DFT (r2SCAN) run on TaTiN2 (No. 194) finished: volume per atom = 10.1 Å³/atom
AMSET without the carriers' screening of phonons (r2SCAN's bands fitted to HSE06's, without spin-orbit coupling) run on RuP4 (No. 92), temperature: 600, bands: hse06, carriers: holes, doping: 19 finished: Seebeck coefficient calculated with AMSET at 600 K and a hole concentration of 10¹⁹ cm⁻³ = 502 μV/K, (S²σ)_max for hole doping (AMSET, T = 600 K) = 82.2 μW/(cm K²), maximum p-type power factor along the best axis at 600 K from AMSET = 90.8 μW/(cm K²), thermoelectric power factor (PF) anisotropy ratio, best/worst axis, with hole doping optimized for the best axis (AMSET, T = 600 K) = 1.4, figure of merit zT at 600 K and optimal hole doping, using an assumed value of κl = 2.00
Boltzmann equation in r2SCAN+U run on LiCuO2 (P63/m), temperature: 300 finished: mode-averaged phonon linewidth normalized by frequency at 300 K in r2SCAN with a Hubbard U correction = 1.9 %, relative contribution of phonon coherences to the lattice thermal conductivity at 300 K (BTE, r2SCAN+U) = 1.74 %
Boltzmann equation in PET-MAD, on a structure that the potential relaxed and DFT didn't run on SnIrOsTa2Sb (No. 160), temperature: 300 finished: ratio of coherences' conductivity κC to total lattice thermal conductivity at 300 K (Boltzmann equation, machine-learned force field) = 0.50 %, MLIP-BTE ratio of four-phonon to total scattering for heat-conducting modes at T = 300 K = 3.4 %, phonon MFP at 50% of cumulative κL at 300 K from the Boltzmann transport equation with an MLIP = 64.2 nm, aa component of the lattice thermal conductivity tensor at 300 K (phonon Boltzmann equation, ML interatomic potential) = 15.28 W/(m·K), bb component of the lattice thermal conductivity tensor at 300 K (BTE with MLIP force constants) = 15.28 W/(m·K), lattice thermal conductivity κL in the c direction at 300 K from the phonon BTE with a machine learning interatomic potential = 14.94 W/(m·K)